{"compound": "cubic IrScBa2O6", "space_group": "Fm-3m, #225", "system": "sulfur dopant on an oxygen site (SO), 1 in 18", "method": "r²SCAN", "density of states within about 0.4 eV of the Fermi energy [states/eV per atom]": 0.272, "spin polarization near the Fermi level [%]": -69.01, "net spin magnetic moment per cell [μB]": 5.999, "maximum spin magnetic moment on a single atom [μB]": 0.944}
{"compound": "SnSe", "system": "ultrathin sheet", "method": "r²SCAN", "E_vac − E_CBM [eV]": 3.27}
{"compound": "Heusler GaMnCo2", "space_group": "Fm-3m, #225", "system": "platinum dopant on a cobalt site (PtCo), 1 in 16", "method": "r²SCAN", "substitutional energy [eV]": -1.05}
{"compound": "TiNbMnRu", "space_group": "P4mm", "system": "(110) surface, 6.4 Å film", "method": "r2SCAN+rVV10", "remark": "doubtful", "magnetic moment [Bohr magnetons per atom]": 0.39}